[r2SCAN] monoclinic hafnium(IV) oxide, Cu_i-Sn_Hf complex, in the q = +1 charge state (remark: such values missed their lab check): initial-state O 1s binding-energy shift from the perfect crystal (one atom 1.7 Å from the defect's centre) = 0.90 eV, initial-state O 1s binding-energy shift from the perfect crystal (mean over 2 atoms 1.9 Å from the defect's centre) = 0.48 eV, initial-state O 1s binding-energy shift from the perfect crystal (one atom 2.3 Å from the defect's centre) = -0.12 eV, initial-state O 1s binding-energy shift from the perfect crystal (one atom 2.9 Å from the defect's centre, the lower in value of 2 sorts there) = 0.76 eV, initial-state O 1s binding-energy shift from the perfect crystal (one atom 2.9 Å from the defect's centre, the higher in value of 2 sorts there) = 0.86 eV, initial-state O 1s binding-energy shift from the perfect crystal (one atom 3.0 Å from the defect's centre) = 0.46 eV